Task: estimate the r2SCAN-D4//ωB97X-D3(BJ) result for the gas-phase abstraction SiH(N(CH3)2)3 + Br → SiH(N(CH2)(CH3))(N(CH3)2)2 + HBr.
Answer: reaction enthalpy at 298 K -3.1 kJ/mol

Task: estimate the PW6B95-D3(BJ)//ωB97X-D3(BJ) result for the gas-phase protolysis AlF3 + HBr → AlBrF2 + HF.
Answer: reaction enthalpy at 298 K 24.9 kJ/mol

Task: estimate the CCSD(T)//ωB97X-D3(BJ) result for the gas-phase ligand-exchange reaction Zr(CH₃)₂Cl₂ + Al(CH₃)₃ → Zr(CH₃)₃Cl + Al(CH₃)₂Cl (remark: not checked against measurements).
Answer: reaction enthalpy at 298 K 37.8 kJ/mol

Q: What does ωB97M-V//ωB97X-D3(BJ) give for the gas-phase insertion MoO2Cl2 + SiHCl → MoO2(SiHCl2)Cl (remark: this method missed its lab check on transition metals' reaction enthalpies; a species has a lower, rearranged form)?
A: The reaction enthalpy at 298 K is -164.3 kJ/mol, the Gibbs energy of reaction at 100 °C and 1 bar is -103.2 kJ/mol, the Gibbs energy of reaction at 200 °C and 1 bar is -85.7 kJ/mol, the Gibbs energy of reaction at 300 °C and 1 bar is -68.2 kJ/mol and the Gibbs energy of reaction at 400 °C and 1 bar is -50.8 kJ/mol.